Calculated properties

## gas-phase oxidative addition Mo(EtCp)2 + CH4 → MoH(EtCp)2(CH3)
ωB97X-D3(BJ) results
r(C···H) in the product (cleaved bond): 2.39 Å
Mayer bond index for the cleaved C-H bond in the product: 0.00
length of the newly formed Mo–C bond in the product: 2.23 Å
Mo-C Mayer BO (bond formed, product): 0.97
length of the newly formed Mo–H bond in the product: 1.66 Å
Mo-H Mayer BO (bond formed, product): 0.82

## α-Al2O3 (space group R-3c), Y on Al's site next to Zr on Al's site, in its lowest form at each charge
DD-r2SCAN results
remark: not checked against measurements
Ω_rel at q = 0: 25.7 Å3

## the transition state of the gas-phase reaction HfCpCl3 + Si(OH)(OSiH3)3 → Hf(OH)Cl3 + Si(OSiH3)3(cyclo[CHCHCHCHCH]), singlet path; second reactant: a molecular model of a lone silanol; surface modeled: silica
ωB97X-D3(BJ) results
remark: another of the model's groups binds in the highest saddle, which may lie too low
forming Si–C bond length: 2.63 Å
Mayer bond order (MBO) of the Si–C bond being formed: 0.27

## adsorbed Ag monomer on ML 1T-HfSe2
r2SCAN+rVV10 results
remark: this method missed its lab check on metal adatoms; may depend on the cell and k-mesh
adatom adsorption energy, E_ads = E(slab+atom) − E(slab) − E(atom): -1.526 eV

## CHOH adsorbed on Mo(321) precovered with 10.8 F per nm², 1.11 nm² cell
rev-vdW-DF2 results
Bader charge on the adsorbate (net): -0.53 e
adsorbate-induced work function change: -0.10 eV
highest unscaled harmonic adsorbate frequency ω_max: 3591 cm^-1

## α-cristobalite SiO2(101) with 4.9 single silanols per nm², reaction O-SiCl3* + N2H4 → O-SiCl2(NHNH2)* + HCl (co-reactant's ligand exchange; following O-H* + SiCl4 → O-SiCl3* + HCl; the grafted Si is bonded to one O of the surface), 1.63 nm² cell
r2SCAN+rVV10 results
change in zero-point energy from the adsorbed initial state to the transition state: -0.21 eV
zero-point correction to E_TS − E(separated reactants): -0.12 eV
ΔZPE of adsorption prior to reaction: 0.09 eV
ZPE correction to the reaction energy from separated reactants to separated products: -0.09 eV

## amorphous In-Ga-Zn oxide (In:Ga:Zn = 2:1:3), O atom (bonded to 1 In, 1 Ga and 2 Zn at 1.86 to 2.25 Å), defect-free, quenched sample 6
LAK on r2SCAN geometries results
remark: such values missed their lab check; a learned potential made the glass
¹⁷O QCC (C_Q): -2.39 MHz

## interstitial O near the GeO2/Ge(001) interface, 7.6 Å into the Ge from interface 1, bonded to 2 Ge at charge 0, Fermi level at the VBM of Ge, against O2 molecules
r2SCAN results
remark: one site in one model; not converged with the cell's size; not checked against measurements
ΔE_f, charge state 0: -1.58 eV

## a shorted capacitor of wurtzite Zn0.67Mg0.33O (0001) between C-ended TiC(111) electrodes, 8 cation planes thick, ordered alloy with zigzag chains of the rarer cation, rock-salt TiC strained to fit the film, single domain
r2SCAN+rVV10 results
remark: not checked against measurements; the electrode is strained by up to 6.1%; an electrode reconstructed; an interface reacted
E_⊥ in the film (normal to the film plane, negative if opposing P): -6.5 MV/cm

## amorphous In-Ga oxide (In:Ga = 1:2), Ga atom (bonded to 6 O at 1.95 to 2.05 Å), defect-free, quenched sample 4
LAK on r2SCAN geometries results
remark: such values missed their lab check; a learned potential made the glass
⁷¹Ga quadrupole coupling constant (C_Q): 10.1 MHz

## HfZrO4 (space group Pc), hydrogen–hydrogen complex (H_i–H_i), C1-symmetric defect in the -2 charge state, polar orthorhombic host with alternating hafnium and zirconium (001) planes
PBEsol at r2SCAN's lattice results
shortest H–Zr bond length at the defect (96-site supercell, single k-point): 1.914 Å
H–Zr bond distance (2nd shortest at the defect center) in a 96-site supercell with single-k-point sampling: 1.957 Å

## C (space group Fd-3m), S on C's site next to interstitial H, charge 0, Cs symmetry, local vibrational mode: the 2nd highest of 3, a bend or wag of H across its bond to S
r2SCAN results
Δω_harm (H→D at the defect): -543.5 cm^-1
ratio of harmonic wavenumbers before and after replacing the H atom in the defect with deuterium: 1.368

## shorted FeCAP made of (001)-oriented Pca21 Hf0.5Zr0.5O2 and (100)-oriented, oxygen-terminated IrO2 electrodes, 8 cation planes thick, ordered alloy, rutile IrO2 strained to fit the film, abrupt single-domain model, polarization counted from cubic fluorite, with 1/2 O removed and 1/2 F added for each outermost cation at its top interface, polarized away from the top interface
PBEsol on r2SCAN+rVV10 geometries results
remark: not checked against measurements; the reference film became distorted at an interface
change in electron barrier height at the top interface relative to the stoichiometric interface: -0.73 eV

## a-GeSe, reaction Ge-Se + NH3 → Ge-NH2 + H-Se of one molecule with one Ge-Se bond, at one 2.4 Å bond picked as typical, with the attacked Ge bonded to 2 Se and 2 Ge, and the leaving Se to 2 Ge at an angle of 96° to the bond, with the molecule beside it, before it reacts
r2SCAN+rVV10 results
remark: a learned potential made the glass; other bonds change too
distance of the departing selenium atom from the attacked germanium atom: 2.45 Å
Ge···N separation of the attacked centre and the guest molecule's N: 3.36 Å
interatomic distance between the reacting molecule's N and the migrating H: 1.03 Å
Se···H distance (leaving atom to transferred atom): 2.22 Å

## clean AlN(11-20) surface, reaction C3H8(g) → CH(CH3)2* + H* (dissociative adsorption; CH(CH3)2 goes to the Al atom and H to the N atom) at two bonded surface atoms (bare Al and bare N), lateral cell size 1.07 nm²
RPBE//r2SCAN+rVV10 results
remark: not checked against measurements
E_ads before reaction (negative = bound): 0.20 eV
reaction energy relative to the separated reactants: 0.22 eV

## CH3 adsorbed on Al/Co-terminated CoAl(110) precovered with 3.3 PF3 per nm², 0.91 nm² cell
RPBE//rev-vdW-DF2 results
remark: the same calculation in rev-vdW-DF2 missed its lab check on clean surfaces
binding energy to the surface (negative if bound): -1.66 eV
change in adsorption energy relative to the clean surface (positive = weaker binding): 0.03 eV